Simulation summary

Within transition-state theory on optB88-vdW//r2SCAN+rVV10, bis(cyclopentadienyl)nickel adsorbed on OH-terminated amorphous SiO₂ (4.1 OH nm⁻²) (surface cell area 1.45 nm², p = 10 Pa) (remark: not checked against measurements; one patch of a glass that a learned potential made; the slab has a lower form) is found to have a log10 of the equilibrium fractional coverage by the intact molecule at 250 °C, ignoring reactions of -3.2.
Within transition-state theory on rev-vdW-DF2//r2SCAN+rVV10, HfCl4 adsorbed on a full inhibitor layer of CF3C2H4SH (bound by CF3C2H4SH → C3H4SF3* + ½ H2; 6.1 per nm²), less one molecule per cell, on bare W(110) surface (surface cell area 1.48 nm², p = 10 Pa) (remark: not checked against measurements; the reference layer relaxed to a lower form; with estimated vibrations) is found to have a log10 of the equilibrium fractional coverage by the intact molecule at 250 °C, ignoring reactions of -10.6.
Within transition-state theory on HSE06-D3(BJ)//r2SCAN+rVV10, HfCl4 adsorbed on a full inhibitor layer of aniline (bound by aniline + OH* → C6H6N* + H2O; 4.2 per nm²), less one molecule per cell, on OH-terminated amorphous HfO₂ (6.7 OH nm⁻²) (surface cell area 1.19 nm², p = 10 Pa) (remark: not checked against measurements; it binds more strongly between the inhibitors; one patch of a glass that a learned potential made; rates may be too high at low temperature; with estimated vibrations) is found to have a log10 of the equilibrium fractional coverage by the intact molecule at 250 °C, ignoring reactions of -4.9.
Within transition-state theory on optB88-vdW//r2SCAN+rVV10, bis(acetylacetonato)dicarbonylruthenium adsorbed on a full inhibitor layer of bis(dimethylamino)dimethylsilane (bound by SiMe2(NMe2)2 → SiC4H12N* + C2H6N*; 1.1 per nm²), less one molecule per cell, on pristine TiN(100) (surface cell area 1.78 nm², p = 10 Pa) (remark: not checked against measurements; with estimated vibrations) is found to have a log10 of the equilibrium fractional coverage by the intact molecule at 250 °C, ignoring reactions of 0.0.
Within transition-state theory on rev-vdW-DF2//r2SCAN+rVV10, RuO4 adsorbed on a full inhibitor layer of (dimethylamino)dimethyl(octyl)silane (bound by SiMe2(nOct)(NMe2) → SiC12H28N* + ½ H2; 1.9 per nm²), less one molecule per cell, on bare Ru(0001) surface (surface cell area 1.57 nm², p = 10 Pa) (remark: not checked against measurements; the reference layer relaxed to a lower form; with estimated vibrations) is found to have a log10 of the equilibrium fractional coverage by the intact molecule at 250 °C, ignoring reactions of 0.0.
(1-ethyl-1,4-cyclohexadiene)(ethylbenzene)ruthenium adsorbed on a full inhibitor layer of acetic acid (bound by AcOH → C2H3O2* + ½ H2; 6.7 per nm²), less one molecule per cell, on bare Cu(111) surface (surface cell area 1.48 nm², p = 10 Pa) was studied in transition-state theory on optB88-vdW//r2SCAN+rVV10 (remark: not checked against measurements; with estimated vibrations), where its log10 of the equilibrium fractional coverage by the intact molecule at 250 °C, ignoring reactions equals -7.7.
H2 adsorbed on amorphous MoO3 with 4.1 OH per nm² (a model of molybdenum's native oxide), carrying the product of Ru(dmbd)(CO)3 → Ru(dmbd)(CO)2* + CO (1.46 nm² cell, gas at 10 Pa) was studied in transition-state theory on r2SCAN+rVV10 (remark: not checked against measurements; one patch of a glass that a learned potential made; the precursor's own reaction is doubtful), where its log10 of the equilibrium fractional coverage by the intact molecule at 250 °C, ignoring reactions equals -9.6.